r2SCAN predicts that the TiVN2 (100) surface (space group P4/mmm) (top layer TiN, then VN and, on the other side, top layer VN, then TiN) has a γ_avg of 2.94 J/m^2 and an isotropic part of the mean tensile surface stress of 2.2 N/m.
r2SCAN predicts that the ZrBe5 (10-10) surface (space group P6/mmm) (top layer ZrBe, then Be and, on the other side, top layer Be, then 2 Be) has a γ_avg of 2.58 J/m^2 and an isotropic part of the mean tensile surface stress of 1.9 N/m.
r2SCAN gives the CeCr2Al20 (110) surface (space group Fd-3m) (top layer CrAl, then 2 Al and, on the other side, top layer 2 Al, then 5 Al) a γ_avg of 1.24 J/m^2 and an isotropic part of the mean tensile surface stress of 2.0 N/m.
r2SCAN predicts that the (10-10) surface of Ba3Sc2HfO9 (space group P-3m1) (ending in half a plane of O over BaScO, 2 O and BaHfO) has a γ_avg of 1.01 J/m^2 and an isotropic part of the mean tensile surface stress of 0.0 N/m.
r2SCAN gives the NiPdP (11-21) surface (space group P-62m) (top layer NiP, then Pd and, on the other side, top layer 2 P, then 2 Pd) a γ_avg of 0.86 J/m^2 and an isotropic part of the mean tensile surface stress of 3.2 N/m.
r2SCAN gives the (100) surface of HoZn3 (space group Pnma) (ending in half a plane of Zn over Zn and Zn and, on the other side, ending in half a plane of Zn over HoZn) a γ_avg of 1.40 J/m^2 and an isotropic part of the mean tensile surface stress of 0.5 N/m.
r2SCAN+U gives the (311) surface of TiV2O4 (space group Fd-3m) (ending in half a plane of V over 4 O) a γ_avg of 1.61 J/m^2, a position of filled surface states above the valence band edge of 0.17 eV, an E_CBM − E_SS (lowest unoccupied surface state) of 0.77 eV and an isotropic part of the mean tensile surface stress of 0.2 N/m.
r2SCAN gives the Ti6In2N (101) surface (space group P4/mmm) (top layer 2 Ti, then TiIn and, on the other side, top layer TiIn, then Ti2N) a γ_avg of 1.96 J/m^2 and an isotropic part of the mean tensile surface stress of 1.3 N/m.
r2SCAN gives the Ti4Cr3Mn5 (011) surface (space group Amm2) (top layer Ti2Mn, then 2 Mn and, on the other side, top layer Ti2Mn, then CrMn) a γ_avg of 2.16 J/m^2 and an isotropic part of the mean tensile surface stress of -1.2 N/m.
r2SCAN predicts that the (100) surface of Ta3Mo3N4 (space group P4mm) (ending in TaMo2N2 over Ta2MoN2 and, on the other side, ending in Ta2MoN2 over TaMo2N2) has a γ_avg of 3.25 J/m^2 and an isotropic part of the mean tensile surface stress of 2.5 N/m.
r2SCAN gives the Sr3OsO6 (001) surface (space group P-1) (top layer half a layer of O, then Sr) a γ_avg of 0.97 J/m^2 and an isotropic part of the mean tensile surface stress of 0.6 N/m.
r2SCAN gives the URhIn (11-21) surface (space group P-62m) (top layer RhIn, then U and, on the other side, top layer 2 Rh, then 2 U) a γ_avg of 1.14 J/m^2 and an isotropic part of the mean tensile surface stress of 1.0 N/m.